Simulation summary

HSE06 hybrid DFT gives Li2O in P-3m1, No. 164 a calculated minimum vertical band gap of 3.600 eV.
vdW-DF-cx predicts that dhcp Pd (uniaxial strain ε = -0.8% along [11-20]) has a density of electronic states g(E) within roughly 0.2 eV on either side of the Fermi level of 2.140 states/eV per atom, an average v_F of 2.400 10⁵ m/s, a total energy per atom referenced to zero strain of 0.416 meV per atom and a uniaxial stress (tension positive) of -1.274 GPa.
PET-OMAD-S (machine-learned potential) gives Ti3CuB4 in Pmmm, No. 47 an isotropic shear modulus μ (Hill approximation) of 160.0 GPa, a modulus of elasticity (Hill average) of 377.3 GPa, a ν (Hill average) of 0.179, a polycrystalline longitudinal sound velocity of 8.761 km s⁻¹, an aggregate shear-wave velocity V_S of 5.476 km s⁻¹ and a Θ_D (elastic) of 840.9 K.
r2SCAN meta-GGA predicts that Pd2AgGa2 in P-3m1, No. 164 has a density of electronic states g(E) within roughly 0.2 eV on either side of the Fermi level of 0.335 states/eV per atom.